## ordered GeS$_{1.5}$Se$_{0.5}$ (space group Pm, #6)
rVV10 results
lowest optical phonon at the zone centre (negative if imaginary): 84.74 cm⁻¹

## Al$_4$YCd (space group Immm, #71)
SevenNet-l3i5 (machine-learned potential) results
lowest optical phonon at the zone centre (negative if imaginary): 52.02 cm⁻¹

## MgHgO2 (space group R-3m)
r²SCAN+D3(BJ) results
lowest optical phonon at the zone centre (negative if imaginary): 134.3 cm⁻¹
mean electronic relative permittivity: 4.893
long-wavelength refractive index (mean over directions): 2.212
birefringence (extraordinary less ordinary index): 0.249

## B$_5$AlAs$_2$Sb$_4$ (space group P3m1, #156)
DFT-r2SCAN results
lowest optical phonon at the zone centre (negative if imaginary): 40.50 cm⁻¹

## Co2SiGe2 (space group P-3m1)
SevenNet-l3i5 (machine-learned potential) results
lowest optical phonon at the zone centre (negative if imaginary): 109.3 cm⁻¹

## Sc3Sn (space group P63/mmc)
DFT (LDA) results
lowest optical phonon at the zone centre (negative if imaginary): 102.9 cm⁻¹

## α-Ti (space group P6$_3$/mmc, #194), +4.5% [11-20]/[1-100] shear strain
DFT-HSE06 results
lowest optical phonon at the zone centre (negative if imaginary): 44.95 cm⁻¹

## SnIn$_5$Sb$_3$Te (space group P1, #1), -3.6% strain applied along the [010] axis
DFT-PBEsol results
lowest optical phonon at the zone centre (negative if imaginary): 41.97 cm⁻¹